Formula; Symmetry; Case; Functional; Remark; Result
Cs4RbKBi2 intermetallic; P-6m2, #187; -; N12; -; density of states within about 0.4 eV of the Fermi level 0.854 states/eV per atom
V5W3Pd4 intermetallic; I4mm, #107; 67% unlike-species pairs, I4mm ordering; PBEsol; -; "density of states within about 0.4 eV of the Fermi level 0.811 states/eV per atom; energy relative to the I4mm order with 50% unlike pairs -37.77 meV/atom"
Mg3CdHf4Co6 intermetallic; Pm, #6; -; r2SCAN; -; density of states within about 0.4 eV of the Fermi level 0.769 states/eV per atom
Hf5Sb4 (hafnium antimonide); P63/mcm, #193; -; r2SCAN+SOC; -; density of states within about 0.4 eV of the Fermi level 0.520 states/eV per atom
Ti2Ta2CoAl7 intermetallic; Imm2, #44; -1% biaxial strain parallel to (001); SOGGA; -; "density of states within about 0.4 eV of the Fermi level 0.586 states/eV per atom; spin polarisation near the Fermi level -2.13 %; largest spin moment on one atom 0.474 μB"
TiHfZrTaSe8; Cm; -; LDA; -; density of states within about 0.4 eV of the Fermi level 0.380 states/eV per atom
La8Cu2Ag intermetallic; C2/m, #12; -2.4% biaxial strain in (010), no Poisson relaxation; r2SCAN; -; "density of states within about 0.4 eV of the Fermi level 0.967 states/eV per atom; energy relative to the unstrained cell 10.03 meV/atom; mean in-plane stress, positive in tension -2.149 GPa"
TaPt4S6Se4; P3m1; -; LDA; -; density of states within about 0.4 eV of the Fermi level 0.227 states/eV per atom
BaPdRhGe2; F222; at 1.5 GPa; optPBE-vdW; -; density of states within about 0.4 eV of the Fermi level 0.575 states/eV per atom
SrLi2Y3S6; C2/m; -; r2SCAN; -; "density of states within about 0.4 eV of the Fermi level 0.235 states/eV per atom; shear modulus (Hill average) 36.72 GPa; Young's modulus (Hill average) 90.90 GPa; Poisson's ratio (Hill average) 0.238; longitudinal speed of sound in a polycrystal 5.500 km/s; transverse speed of sound in a polycrystal 3.226 km/s"
SnGe5 (tin germanide); P21/m, #11; +0.5% biaxial strain parallel to (001); PBEsol; -; "density of states within about 0.4 eV of the Fermi level 0.072 states/eV per atom; energy relative to the unstrained cell 0.422 meV/atom; mean in-plane stress, positive in tension 0.689 GPa"
Fe3Ir13; Amm2; -; PBEsol; -; "density of states within about 0.4 eV of the Fermi level 1.056 states/eV per atom; spin polarisation near the Fermi level 0.87 %; shear modulus (Hill average) 207.5 GPa; Young's modulus (Hill average) 511.5 GPa; largest spin moment on one atom 2.218 μB; Poisson's ratio (Hill average) 0.233"
NiTaF6 (nickel tantalum fluoride); I4/mmm, #139; -; PBEsol; -; "density of states within about 0.4 eV of the Fermi level 1.071 states/eV per atom; spin polarisation near the Fermi level -37.99 %; largest spin moment on one atom 1.070 μB"
Ta2Ni12Si7 (tantalum nickel silicide); P-3, #147; -; HSE06; -; density of states within about 0.4 eV of the Fermi level 0.423 states/eV per atom
V2Pd2GeSi; Pmc21, #26; fixed Ta2Pd2GeSi cell; PBEsol; -; "density of states within about 0.4 eV of the Fermi level 0.934 states/eV per atom; spin polarisation near the Fermi level 32.75 %; shear modulus (Hill average) 43.54 GPa; Young's modulus (Hill average) 117.4 GPa; largest spin moment on one atom 0.883 μB; Poisson's ratio (Hill average) 0.348"
Ag2Te2O7; Imma; -0.75% biaxial strain in the (001) plane; PBEsol; doubtful: the average over energy may be far from the value at the Fermi level itself, and can even change the other way; density of states within about 0.4 eV of the Fermi level 0.329 states/eV per atom